Computed values

Compound & System & Method & Remark & ¹⁷O quadrupolar coupling constant C_Q [MHz] \\
\hline
In-Ga-Zn oxide (amorphous, 5:1:6 metal atomic ratio) & O atom (bonded to 2 In and 1 Zn; to 2 In and 2 Zn without the defect; 2.21 Å from the defect) at an O vacancy holding two H (charge +2; as one H on metal and a hydroxyl; the missing O was bonded to 1 In, 1 Ga and 1 Zn; nearest metals Zn at 1.7 Å, Ga at 2.0 Å, In at 2.8 Å, Zn at 3.3 Å and Zn at 3.3 Å) & LAK on r2SCAN geometries & such values missed their lab check; a learned potential made the glass & 4.63 \\
a-InGaZnO$_4$ at a low density of 5.24 g/cm³ & O atom (bonded to 1 In, 1 Ga and 1 Zn; 2.41 Å from the defect) at an O vacancy holding one H (charge -1; as H on metal; the missing O was bonded to 1 In and 2 Zn; nearest metals In at 1.7 Å, Zn at 1.8 Å, Zn at 1.9 Å, Zn at 2.5 Å and Zn at 3.2 Å) & LAK on r2SCAN geometries & such values missed their lab check; a learned potential made the glass; metals trap two of the electrons, and in HSE06 such forms are almost never as stable as charge +1 & 4.66 \\